Task: estimate the PET-MAD-S 1.6 (machine-learned potential) result for Ga-site Sn (SnGa) in GaCo3Hf3 (space group Cmcm, no. 63) (1 in every 6 substituted).
Answer: ΔE_sub 0.66 eV

Task: estimate the r²SCAN+D3(BJ)-ATM+SOC result for Zn4S3Te (space group Amm2).
Answer: theoretical widest DOS gap near the Fermi level EF 1.135 eV and theoretical ε(lowest unoccupied) − ε(highest occupied) 1.135 eV

Q: What does DFT-PBEsol give for the (010) surface of In5N2AsSb2 (space group Cm) (6.0 Å film)?
A: The EA is 4.40 eV.

Task: estimate the PET-OMat-S (machine-learned potential) result for Te substituting for As in B4P2AsSb (space group P-4m2) (1 in 8).
Answer: ΔE_sub 1.84 eV

Q: What does r²SCAN+SOC give for the (100) PtCuSrGe2 surface (space group I-4m2, no. 119) (12.9 Å slab)?
A: The vacuum work function is 3.76 eV.

Task: estimate the DFT (r2SCAN) result for AgGaP2Se4S2 (space group C2).
Answer: conduction-band effective mass 0.27 m_e

Task: estimate the DFT-PBEsol result for Te-site Br (BrTe) (site 2 of 2) in La4AsTe3 (space group Cmmm, no. 65) (1 in every 12 substituted).
Answer: DOS within ~0.4 eV of EF 0.564 states/eV per atom

Q: What does optB88-vdW give for a neutral Li-on-Ir antisite defect (LiIr) in AlIrNbLi (space group F-43m, no. 216) (32-atom supercell)?
A: The theoretical ε(lowest unoccupied) − ε(highest occupied) is 0.000 eV.

Q: What does rMS-RPBEl give for the (010) ordered Sc0.6Ga0.4N surface (space group Immm, no. 71) (8.9 Å slab)?
A: The theoretical lowest direct bandgap is 1.162 eV.

Q: What does HSEsol give for a free-standing 2D crystal of Pt2ZrSe5Te (space group Cm, no. 8) (number of layers: 1)?
A: The theoretical energy band gap is 1.23 eV.

Q: What does PBEsol+U give for NpLi2Na2O5 (space group Cm, no. 8)?
A: The maximum atom-resolved spin moment is 1.263 Bohr magnetons.

Q: What does DFT (r2SCAN) give for Ge-site As (AsGe) (site 8 of 12) in ordered Sn0.125Ge0.75Si0.125 (space group P3m1, no. 156) (1 in every 36 substituted)?
A: The ΔE_sub is 0.25 eV.

Q: What does hybrid DFT (HSE06) give for the (11-20) NiPtCoSi3 surface (space group R3m, no. 160) (5.6 Å slab) (remark: doubtful: the cells may differ in a second way, such as a distortion that only some of them made, so their differences needn't come from the stated change)?
A: The vacuum work function is 4.91 eV.

Q: What does r²SCAN+SOC give for the (010) AlInSr3Si2 surface (space group Imm2, no. 44) (9.5 Å slab)?
A: The DOS within ~0.2 eV of EF is 0.477 states/eV per atom.

Task: estimate the DFT-PBEsol result for La2Ni2Au (space group Cmmm).
Answer: theoretical energy band gap 0.00 eV

Task: estimate the DFT-PBEsol result for Ta2Pd3 (space group I4/mmm) (remark: without LO-TO splitting).
Answer: maximum zone-center phonon frequency (no LO-TO splitting) 202 1/cm